DFT results

formula & space group & method & remark & result \\
\hline
cubic In₆AlGaPtO₈ & F4̄3m & DFT (PBEsol) & doubtful & relative permittivity εr (electronic contribution, averaged over directions) 7.339; mean long-wavelength refractive index 2.709 \\
monoclinic MgCdZnSe₂S & C2 & DFT (PBEsol) & - & relative permittivity εr (electronic contribution, averaged over directions) 6.112; mean long-wavelength refractive index 2.472 \\
orthorhombic Ga₂AlAsP₂ & C222₁ & DFT (PBEsol) & - & relative permittivity εr (electronic contribution, averaged over directions) 10.49; mean long-wavelength refractive index 3.238 \\
tetragonal Cs₂K₂Mg₄Sb₃As & I4mm & DFT (PBEsol) & doubtful & relative permittivity εr (electronic contribution, averaged over directions) 7.746; mean long-wavelength refractive index 2.783 \\
KTlCl2 & Fm-3m & DFT-LDA & - & relative permittivity εr (electronic contribution, averaged over directions) 3.838; mean long-wavelength refractive index 1.959; extraordinary minus ordinary refractive index 0.000 \\
tetragonal Sr₂HfZrO₆ & I4/m & DFT (PBEsol) & - & relative permittivity εr (electronic contribution, averaged over directions) 4.561; mean long-wavelength refractive index 2.136; extraordinary minus ordinary refractive index 0.034 \\
CsKPb2Br6 & Amm2 & DFT (PBEsol) & doubtful & relative permittivity εr (electronic contribution, averaged over directions) 4.258; mean long-wavelength refractive index 2.063 \\
orthorhombic CdZn₃S₂Se₂ & Amm2 & DFT (PBEsol) & doubtful & relative permittivity εr (electronic contribution, averaged over directions) 6.903; mean long-wavelength refractive index 2.627 \\